DFT results

1. Co$_3$Si (cobalt silicide) [P6$_3$/mmc], silicon-site silver (AgSi), substitution level 1/6: AM05 degree of spin polarisation around E$_F$ -57.06 %, total magnetic moment per cell 20.54 μ_B, maximum local spin moment 1.247 μ_B
2. Y5RhPd4 [P4/mmm]: PET-OMAD-S (machine-learned potential) average volume per atom 20 Å3/atom
3. V$_2$WSi$_6$ (vanadium tungsten silicide) [C222], (001) face, 12.7-Å-thick slab: HISS magnetic moment 0.4 μB per atom
4. Ba-Al compound Ba$_3$Al$_4$ [Immm]: GGA-PBEsol E$_{form}$ -0.1 eV per atom
5. NaBH4 [P42/nmc], (110) surface, 9.0 Å film: PET-OMat-S+D3(BJ) (machine-learned potential) specific surface energy 0.2 J m⁻²
6. Ta-Mn-Cr compound TaMn$_2$Cr$_3$ [Amm2]: GGA-PBEsol crystal density 10.31 g/cm³, average nearest-neighbor distance 2.421 Å, a-axis length 2.891 Å, b 4.071 Å, unit-cell parameter c 12.22 Å, avg. distance from Cr to its 8 NNs 2.482 Å
7. Bi2Pd [Fm-3m], Mg substituting for Bi, 1 in 16: GGA-PBEsol (remark: doubtful) substitution energy E$_{sub}$ -0.3 eV
8. CdI2-type hafnium diselenide, selenium-site iodine (ISe), substitution level 1/18: LDA (remark: doubtful: it includes the strain energy of another functional's geometry) substitution energy E$_{sub}$ 0.0 eV